Task: estimate the HLE17 result for F₆KRe (space group No. 225) (under uniaxial strain of +3% in the [110] direction).
Answer: spin polarization P close to the Fermi level 100 % and largest on-site spin moment 1.658 μB

Task: estimate the MS2 result for Co₃Ti₂Y (space group No. 123) (fixed YHf₂Co₃ cell).
Answer: spin polarization P close to the Fermi level 47.74 % and largest on-site spin moment 1.315 μB

Q: What does GGA-PBEsol give for Ag₂BaCu₂EuGe₄ (space group No. 21) (ε = +2% along [001], all other strain components zero)?
A: The spin polarization P close to the Fermi level is 53.13 %, the largest on-site spin moment is 6.751 μB, the strain energy per atom is 2.663 meV atom⁻¹ and the uniaxial stress (+ tensile, − compressive) is 2.130 GPa.

Task: estimate the r2SCAN meta-GGA result for Cr2Co3 (space group I4/mmm) (remark: doubtful).
Answer: spin polarization P close to the Fermi level -9.51 % and largest on-site spin moment 1.520 μB

Q: What does GGA-PBEsol give for Co₄Pd₃Ru (space group No. 71)?
A: The spin polarization P close to the Fermi level is -25.17 % and the largest on-site spin moment is 1.803 μB.

Q: What does GGA-PBEsol give for Co₂Ga₃ (space group No. 116) (fixed Co₂Sn₃ cell) (remark: doubtful)?
A: The spin polarization P close to the Fermi level is -22.74 % and the largest on-site spin moment is 0.298 μB.

Task: estimate the HISS result for Al₆Eu₂MgZn (space group No. 21) (under biaxial strain of +1.5% in the (100) plane).
Answer: spin polarization P close to the Fermi level -2.67 %, largest on-site spin moment 7.001 μB, strain energy per atom 4.198 meV atom⁻¹ and average in-plane normal stress (+ tensile, − compressive) 1.989 GPa

Q: What does GGA-PBEsol give for Co₃Ni₂Ru₅ (space group No. 38) (Amm2 site ordering, fraction of unlike pairs = 60%)?
A: The spin polarization P close to the Fermi level is -11.20 % and the largest on-site spin moment is 1.050 μB.

Task: estimate the GGA-PBEsol result for Fe₄Si₄U (space group No. 87) (remark: not the ground state).
Answer: spin polarization P close to the Fermi level 45.99 %

Task: estimate the optB88-vdW result for CoPt3Al2 (space group P4mm) (on the lattice of CoNi3Al2) (remark: doubtful).
Answer: spin polarization P close to the Fermi level -21.72 % and largest on-site spin moment 0.497 μB

Q: What does r2SCAN meta-GGA give for AgAl₅Co (space group No. 160)?
A: The spin polarization P close to the Fermi level is -22.50 %.

Q: What does GGA-PBEsol give for Fe₃MnPt (space group No. 107)?
A: The spin polarization P close to the Fermi level is 1.23 % and the largest on-site spin moment is 2.997 μB.

Task: estimate the HSE06 hybrid DFT result for CoNi₃ (space group No. 187).
Answer: spin polarization P close to the Fermi level -56.77 % and largest on-site spin moment 2.145 μB
When CoNi3 (Fm-3m) is measured, the ordered moment is 1.9 μB (for Co, neutron diffraction).

Task: estimate the r2SCAN meta-GGA result for CsMn₂Rb₃Sb₄ (space group No. 38).
Answer: spin polarization P close to the Fermi level 73.14 % and largest on-site spin moment 3.856 μB

Q: What does GGA-PBEsol give for Fe₄Ni₃ (space group No. 139) (remark: doubtful: two programs disagree under PBEsol)?
A: The spin polarization P close to the Fermi level is -20.97 %.

Q: What does r2SCAN meta-GGA give for FeIr8 (space group I4/mmm) (+2% biaxial strain in the (001) plane)?
A: The spin polarization P close to the Fermi level is 16.50 %, the largest on-site spin moment is 3.165 μB and the average in-plane normal stress (+ tensile, − compressive) is 10.64 GPa.

Q: What does r2SCAN meta-GGA give for Te₅Ti (space group No. 65)?
A: The spin polarization P close to the Fermi level is 46.25 % and the largest on-site spin moment is 1.026 μB.

Q: What does v2-sregTM give for EuPt₅ (space group No. 191)?
A: The spin polarization P close to the Fermi level is 62.30 % and the largest on-site spin moment is 6.337 μB.

Q: What does HSE06 hybrid DFT give for Gd₂InPd₆ (space group No. 164) (under uniaxial strain of -1.5% in the [0001] direction)?
A: The spin polarization P close to the Fermi level is 7.44 %, the largest on-site spin moment is 7.098 μB, the strain energy per atom is 0.948 meV atom⁻¹ and the uniaxial stress (+ tensile, − compressive) is -0.971 GPa.

Task: estimate the GGA-PBEsol result for CoNiPd₂ (space group No. 187).
Answer: spin polarization P close to the Fermi level -77.50 %, Voigt–Reuss–Hill shear modulus 77.13 GPa, Hill-averaged Young's modulus 206.3 GPa, elastic stiffness coefficient c11 324.4 GPa, elastic stiffness coefficient c12 160.8 GPa and elastic stiffness coefficient c13 143.8 GPa

Q: What does MVS give for Cu₃Ni₅ (space group No. 166) (remark: doubtful)?
A: The spin polarization P close to the Fermi level is -78.09 %.

Task: estimate the BEEF-vdW result for Ta2Mn4GeSi (space group P4/mmm) (remark: doubtful).
Answer: spin polarization P close to the Fermi level -63.12 %

Q: What does r2SCAN meta-GGA give for Ge₆Mn₆Zr (space group No. 191) (all spins aligned parallel) (remark: doubtful)?
A: The spin polarization P close to the Fermi level is -7.86 %.

Task: estimate the r2SCAN-L result for TaNi7 (space group Fm-3m) (-3% uniaxial strain along [110]) (remark: doubtful).
Answer: spin polarization P close to the Fermi level -48.23 % and largest on-site spin moment 0.738 μB